CoNbMgB6 (No. 51), spin-orbit: if heavy by anisotropic Eliashberg theory in r²SCAN => superconducting temperature by anisotropic Eliashberg theory in r2SCAN, with any correction for spin-orbit coupling 0.5 K
Co3NiSi8 (Pm-3m) by anisotropic Eliashberg theory in r²SCAN => superconducting temperature by anisotropic Eliashberg theory in r2SCAN, with any correction for spin-orbit coupling 0.0 K
Be6Cu7 (No. 166), spin-orbit: if heavy by anisotropic Eliashberg theory in r²SCAN => superconducting temperature by anisotropic Eliashberg theory in r2SCAN, with any correction for spin-orbit coupling 0.5 K
BeNiY2Si2 (No. 25), spin-orbit: if heavy by anisotropic Eliashberg theory in r²SCAN => superconducting temperature by anisotropic Eliashberg theory in r2SCAN, with any correction for spin-orbit coupling 0.1 K
Ga2Zn2Ba (No. 139), spin-orbit: if heavy by anisotropic Eliashberg theory in r²SCAN => superconducting temperature by anisotropic Eliashberg theory in r2SCAN, with any correction for spin-orbit coupling 1.6 K
LaSi2 (No. 191), spin-orbit: if heavy by anisotropic Eliashberg theory in r²SCAN => superconducting temperature by anisotropic Eliashberg theory in r2SCAN, with any correction for spin-orbit coupling 12.9 K
ZnTi3O (No. 63) by anisotropic Eliashberg theory in r²SCAN => superconducting temperature by anisotropic Eliashberg theory in r2SCAN, with any correction for spin-orbit coupling 0.6 K
Sc2LiO3 (No. 139), spin-orbit: if heavy by anisotropic Eliashberg theory in r²SCAN => superconducting temperature by anisotropic Eliashberg theory in r2SCAN, with any correction for spin-orbit coupling 1.9 K
Ga2Rh3Sc (No. 65) by anisotropic Eliashberg theory in r²SCAN => superconducting temperature by anisotropic Eliashberg theory in r2SCAN, with any correction for spin-orbit coupling 0.1 K
PdCaSi3 (No. 107), spin-orbit: if heavy by anisotropic Eliashberg theory in r²SCAN => superconducting temperature by anisotropic Eliashberg theory in r2SCAN, with any correction for spin-orbit coupling 3.4 K
CuNi2Sr2 (No. 164), spin-orbit: if heavy by anisotropic Eliashberg theory in r²SCAN => superconducting temperature by anisotropic Eliashberg theory in r2SCAN, with any correction for spin-orbit coupling 0.0 K
CdRh4Y (No. 216), spin-orbit: if heavy by anisotropic Eliashberg theory in r²SCAN => superconducting temperature by anisotropic Eliashberg theory in r2SCAN, with any correction for spin-orbit coupling 3.2 K